DFT results

crystal	space group	theory	density of states within about 0.2 eV of the Fermi energy [states/eV per atom]
MgLaY	Cmcm	r2SCAN-L	1.089
CaMgScWO6	Cm	r2SCAN	0.440